Computed values

ClCs4F3 [#221]
functional: DFT (PBEsol)
aggregate shear-wave velocity VS: 1.454 km/s
elastic Debye temperature θD: 153.8 K